Calculated properties

With r²SCAN+rVV10, we obtain for Th5As4Se in Immm a net magnetic moment μ of 0.00 μ_B/atom.
Calculations on Zn₁₆CO₁₅ in Cm with B3LYP yield a net magnetic moment μ of 0.00 μ_B/atom.
Calculations on CuNbO₃ in C2/m with r²SCAN+U yield a net magnetic moment μ of 0.00 μ_B/atom.
With r²SCAN+rVV10, we obtain for Cu2MnTe2 in F-43m a net magnetic moment μ of 0.00 μ_B/atom.
Calculations on Ag₂GaAlS₄ in I4̄ with HSE06 yield a net magnetic moment μ of 0.00 μ_B/atom.
With r2SCAN, we obtain for CeThCN in P4/mmm (remark: the magnetic order is undecided) a net magnetic moment μ of 0.00 μ_B/atom.
Calculations on MgAs2O6 in P-31m with HSE06 yield a net magnetic moment μ of 0.00 μ_B/atom.
With r²SCAN+rVV10, we obtain for Na₂TaNiSe₄ in C2/c a net magnetic moment μ of 0.00 μ_B/atom.
With r2SCAN, we obtain for AgAuS in P21/m a net magnetic moment μ of 0.00 μ_B/atom.
With r²SCANh, we obtain for CaZn7(O2)8 in R-3 a net magnetic moment μ of 0.00 μ_B/atom.
Calculations on Sc₆Ni₂Pd in Immm with r2SCAN yield a net magnetic moment μ of 0.00 μ_B/atom.
Calculations on Nb₃Te₄S₂ in C2/m with r²SCAN+D4 yield a net magnetic moment μ of 0.00 μ_B/atom.
Calculations on HfPd₉Sn₂ in P4/mmm with r2SCAN yield a net magnetic moment μ of 0.00 μ_B/atom.
Calculations on ZnIrB4C16N16 in C2/m with r²SCAN+rVV10 (remark: the magnetic order is undecided) yield a net magnetic moment μ of 0.03 μ_B/atom.
Calculations on K2RuONCl5 in Pnma with r²SCAN+rVV10 yield a net magnetic moment μ of 0.00 μ_B/atom.
Calculations on Ca14HgCdO16 in P4/mmm with HSE06 yield a net magnetic moment μ of 0.00 μ_B/atom.
With r²SCAN+rVV10, we obtain for niobium iron antimonide half-Heusler a net magnetic moment μ of 0.00 μ_B/atom.
With r2SCAN, we obtain for AgAu₄Sn in C2 a net magnetic moment μ of 0.00 μ_B/atom.
Calculations on ZnBeTe₂ in P4̄m2 with r2SCAN yield a net magnetic moment μ of 0.00 μ_B/atom.
With r2SCAN, we obtain for Bi6RuO12 in P-1 a net magnetic moment μ of 0.00 μ_B/atom.
Calculations on Mn₁₆O₃₁S in Fmm2 with r²SCAN+U (remark: the magnetic order is undecided) yield a net magnetic moment μ of 0.12 μ_B/atom.
With HSE06, we obtain for Ca₂₃Ge₄VO₃₂ in Cmmm (remark: the magnetic order is undecided) a net magnetic moment μ of 0.05 μ_B/atom.
With r²SCANh, we obtain for Pt3Bi2S2 in I213 a net magnetic moment μ of 0.00 μ_B/atom.
Calculations on Ca₂Rh₁₂Ge₇ in P6̄ with r2SCAN yield a net magnetic moment μ of 0.00 μ_B/atom.
Calculations on chalcopyrite-type LiPN₂ with r²SCAN+rVV10 yield a net magnetic moment μ of 0.00 μ_B/atom.
Calculations on AgH₇C₅O₂ in P2₁/c with r²SCAN+rVV10 yield a net magnetic moment μ of 0.00 μ_B/atom.
Calculations on Tm₃Ni₆Si₂ in Im3̄m with r2SCAN (remark: 4f moments left out) yield a net magnetic moment μ of 0.00 μ_B/atom.
Calculations on RhB (rhodium monoboride) in P6₃/mmc with r2SCAN yield a net magnetic moment μ of 0.00 μ_B/atom.
With r2SCAN, we obtain for Sc3MgC in Pm-3m a net magnetic moment μ of 0.19 μ_B/atom.
Calculations on Ni₃Cu in I4/mmm with r2SCAN yield a net magnetic moment μ of 0.48 μ_B/atom.
With r2SCAN, we obtain for Co₄Ni₃ in P6₃/m a net magnetic moment μ of 1.35 μ_B/atom.
Calculations on SmBiS₃ in Pnma with r²SCAN+rVV10 (remark: 4f moments left out) yield a net magnetic moment μ of 0.00 μ_B/atom.